{"formula": "monoclinic Al7BN8", "sg": "Cm", "case": "cerium substituting for aluminum, ordered alloy, Wyckoff position 4b, coordinated by 4 N at an average distance of 1.90 Å", "xc": "r2SCAN meta-GGA", "Bader charge of the Ce atom in charge state +2 [e]": 2.03, "Bader charge of the Ce atom in charge state +1 [e]": 2.03, "Bader charge of the Ce atom in charge state 0 [e]": 1.80, "Bader charge of the Ce atom in charge state -1 [e]": 1.53, "Bader charge of the Ce atom in charge state -2 [e]": 1.49}